First-principles data

GGA-PBE gives In2 O6 Sn1 Zn1 (P-6m2) (at 10 GPa) an atomic volume of 12.4 Å^3/atom.

r²SCAN predicts that Pb3Se2Te (C2/c) has a unit-cell parameter a of 7.702 Å, a b of 13.40 Å, a c lattice constant of 7.716 Å, a D_calc of 8.029 g/cm³, an average nearest-neighbor distance ⟨d_NN⟩ of 3.095 Å and a conventional-cell β of 109.5 degrees.